First-principles data

formula; symmetry; case; method; remark; result
m-zirconium(IV) oxide; -; complex formed by N substituting for O and Sr substituting for Zr (N_O–Sr_Zr); HSE06 hybrid DFT; -; "(3+/2+) CTL above the VBM 1.27 eV; (3+/2+) CTL below the CBM 4.02 eV; (1-/3-) CTL above the VBM 2.61 eV; (1-/3-) CTL below the CBM 2.68 eV"
Ca2BiVO6; Cmc21; Mo on V's site; r2SCAN with HSE06 band edges; -; "(1+/0) CTL above the VBM 2.86 eV; (1+/0) CTL below the CBM 1.34 eV"
barium aluminum niobate; #225; Mn substituting for Nb (Mn_Nb); r2SCAN with HSE06 band edges; -; "(2+/1+) CTL above the VBM 0.56 eV; (1+/0) CTL above the VBM 0.77 eV; (1+/0) CTL below the CBM 3.72 eV; (0/1-) CTL above the VBM 1.04 eV; (0/1-) CTL below the CBM 3.44 eV"
WMoSe4; Cmm2; interstitial Mo; HSE06 hybrid DFT; -; "(2+/1+) CTL above the VBM 0.68 eV; (2+/1+) CTL below the CBM 0.82 eV; (0/1-) CTL below the CBM 0.11 eV"
HgIn4As4Se; #160; vacant As site (Va_As), Wyck. 3a, frac. coords. 0 0 0.05; HSE06 hybrid DFT; further charges may be stable; "(3+/1+) CTL above the VBM 0.14 eV; (3+/1+) CTL below the CBM 0.16 eV; (1+/0) CTL above the VBM 0.30 eV; (1+/0) CTL below the CBM 0.00 eV"
monoclinic strontium metaniobate; -; W substituting for Nb (W_Nb), 4e Wyckoff site, (x, y, z) = (0.01, 0.53, 0.14); r2SCAN with HSE06 band edges; -; "(1+/0) CTL above the VBM 4.08 eV; (1+/0) CTL below the CBM 0.45 eV"
monoclinic silicon monoarsenide; -; Ge substituting for As (Ge_As), crystallographic site 4i, (x, y, z) = (0.33, 0, 0.33); DD-RSH-CAM; -; "(0/1-) CTL above the VBM 0.32 eV; (0/1-) CTL below the CBM 1.26 eV"
rutile TiO2; P42/mnm; interstitial Ti; r2SCAN with HSE06 band edges; further charges may be stable; "(4+/3+) CTL above the VBM 2.81 eV; (4+/3+) CTL below the CBM 0.57 eV; (3+/2+) CTL below the CBM 0.51 eV"
Sr3Ta6Si4O26; #189; vacant Ta site (Va_Ta); HSE06 hybrid DFT; -; (3+/2+) CTL above the VBM 0.94 eV
cubic yttrium sesquioxide; -; Sb substituting for Y (Sb_Y), Wyck. 8a, frac. coords. 0 0 0; DD-RSH-CAM; -; "(2+/0) CTL above the VBM 4.31 eV; (2+/0) CTL below the CBM 2.76 eV; (0/2-) CTL above the VBM 5.61 eV; (0/2-) CTL below the CBM 1.45 eV"
glassy La2O3; -; Ag substituting for La (Ag_La), averaged over sites; HSE06 hybrid DFT; "this method failed its lab check; a learned potential made the glass"; "(1-/2-) CTL above the VBM 1.52 eV; (1-/2-) CTL below the CBM 3.25 eV"
Ba2CaTeO6; Fm-3m; Ca vacancy; HSE06 hybrid DFT; -; (2+/1+) CTL above the VBM 0.59 eV
copper cadmium gallium sulfide CuCdGaS3; #8; antisite Ga on the Cu sublattice (Ga_Cu); HSE06 hybrid DFT; further charges may be stable; "(2+/0) CTL above the VBM 1.25 eV; (2+/0) CTL below the CBM 0.17 eV"
Sr3TeS2; #71; Te self-interstitial (Te_i); HSE06 hybrid DFT; -; "(2+/1+) CTL above the VBM 0.10 eV; (2+/1+) CTL below the CBM 2.55 eV; (1+/0) CTL above the VBM 0.29 eV; (1+/0) CTL below the CBM 2.35 eV; (0/2-) CTL above the VBM 2.22 eV; (0/2-) CTL below the CBM 0.43 eV"
stannite CZGeSe; #121; H interstitial defect (H_i); HSE06 hybrid DFT; further charges may be stable; "(1+/1-) CTL above the VBM 0.81 eV; (1+/1-) CTL below the CBM 0.11 eV"
BaCaMgSbP; #36; vacant Ca site (Va_Ca); DD-RSH-CAM; -; "(2+/0) CTL above the VBM 0.28 eV; (2+/0) CTL below the CBM 1.15 eV; (0/2-) CTL above the VBM 0.33 eV; (0/2-) CTL below the CBM 1.10 eV"
PrErH2Cl4; #187; Zr substituting for Pr (Zr_Pr); HSE06 hybrid DFT; 4f levels left out; "(0/1-) CTL above the VBM 4.72 eV; (0/1-) CTL below the CBM 0.27 eV"
Al7BN8; #8; antisite N on the Al sublattice (N_Al), crystallographic site 4b, atomic coordinates (0.26, 0.25, 0.51); HSE06 hybrid DFT; -; "(2+/1+) CTL above the VBM 1.78 eV; (2+/1+) CTL below the CBM 3.27 eV; (1+/0) CTL above the VBM 2.47 eV; (1+/0) CTL below the CBM 2.59 eV; (0/1-) CTL above the VBM 2.74 eV; (0/1-) CTL below the CBM 2.31 eV"
Hf3N4; C2/m; Nb on Hf's site, site 4i at 0.23 0 0.73; r2SCAN with HSE06 band edges; further charges may be stable; "(1+/0) CTL above the VBM 1.88 eV; (1+/0) CTL below the CBM 0.00 eV"
HgGa4Sb4Te; #160; vacant Te site (Va_Te); HSE06 hybrid DFT; further charges may be stable; "(2+/0) CTL above the VBM 0.06 eV; (2+/0) CTL below the CBM 0.52 eV; (0/1-) CTL above the VBM 0.43 eV; (0/1-) CTL below the CBM 0.14 eV; (1-/2-) CTL above the VBM 0.45 eV; (1-/2-) CTL below the CBM 0.12 eV"
In2GeSe; #122; Fe substituting for In (Fe_In); HSE06 hybrid DFT; -; "(0/1-) CTL above the VBM 0.43 eV; (0/1-) CTL below the CBM 0.06 eV"
rhombohedral lanthanum aluminium oxide; #167; N substituting for O (N_O); r2SCAN meta-GGA; -; "(4+/3+) CTL above the VBM 0.05 eV; (3+/0) CTL above the VBM 0.42 eV; (0/1-) CTL above the VBM 1.26 eV"
RuPSe; #14; H interstitial defect (H_i); DD-RSH-CAM; -; "(1+/0) CTL above the VBM 0.47 eV; (1+/0) CTL below the CBM 0.16 eV; (0/1-) CTL above the VBM 0.50 eV; (0/1-) CTL below the CBM 0.13 eV"
Sm2O2(CN2); #164; N self-interstitial (N_i); r2SCAN with HSE06 band edges; "further charges may be stable; 4f levels left out"; (3+/2+) CTL above the VBM 0.38 eV